Simulation summary

At the r2SCAN on HSE06 geometries level, the Y-vacancy pair (Y_Hf–V_O) in HfO2 (hafnia) in Pca2_1 (charge +2, spin 1/2, on the O site with 3 Hf at a mean 2.10 Å, about C1 symmetry, nucleus: O with 3 Hf at 2.05 to 2.33 Å and 1 O at 2.30 Å, 2.3 Å from the atom with the most spin) (remark: the electron may be partly the host's own) shows a ¹⁷O quadrupolar coupling constant C_Q of -5.58 MHz and an atomic spin population (Voronoi partitioning) of 0.362 electrons.

According to DD-PBE0 on HSE06 geometries, the Ga-H pair (Ga_Hf–H_i) in ordered Hf0.5Zr0.5O2 in Pc (polar orthorhombic phase, Hf and Zr in alternate (001) planes, charge -1, spin 1/2, about C1 symmetry, nucleus: O with 1 Ga at 1.99 Å, 2 Zr at 2.17 to 2.21 Å and 1 Hf at 2.23 Å, 1.99 Å from the atom with the most spin) (remark: this charge is never the stable one; the sign means little, as η is near 1) has a ¹⁷O quadrupolar coupling constant C_Q of -1.45 MHz.

According to r2SCAN on HSE06 geometries, Cl on O's site next to Sr on Zr's site in monoclinic ZrO2 in P21/c (charge -2, spin 1/2, on the O site with 3 Zr at a mean 2.09 Å, about C1 symmetry, nucleus: O with 4 Zr at 2.14 to 2.30 Å, 3.75 Å from the atom with the most spin) has a ¹⁷O quadrupolar coupling constant C_Q of -0.42 MHz and an atomic spin population (Voronoi partitioning) of 0.022 electrons.

According to r2SCAN on HSE06 geometries, the Mg-Mg pair (Mg_Al–Mg_Al) in sapphire (aluminum oxide) (charge -1, spin 1/2, about C1 symmetry, nucleus: O with 4 Al at 1.87 to 2.02 Å, 2.51 Å from the atom with the most spin) (remark: the sign means little, as η is near 1) has a ¹⁷O quadrupolar coupling constant C_Q of -0.91 MHz.

According to r2SCAN on HSE06 geometries, Cd at the Si position in alpha-quartz silicon dioxide in P3_221 (charge -1, spin 1/2, about C1 symmetry, nucleus: O with 1 Si at 1.57 Å and 1 Cd at 2.05 Å, 2.97 Å from the atom with the most spin) (remark: the sign means little, as η is near 1) has a ¹⁷O quadrupolar coupling constant C_Q of 1.70 MHz.

According to r2SCAN on HSE06 geometries, the Ca-Cl pair (Ca_Ga–Cl_O) in beta-gallium(III) oxide in C2/m (charge +2, spin 1, on the Ga site with 4 O at a mean 1.84 Å and the O site with 3 Ga at a mean 1.91 Å, about C1 symmetry, nucleus: O with 2 Ga at 1.85 to 1.90 Å and 1 Ca at 2.15 Å, 3.83 Å from the atom with the most spin) has a ¹⁷O quadrupolar coupling constant C_Q of 7.72 MHz and an atomic spin population (Voronoi partitioning) of 0.434 electrons.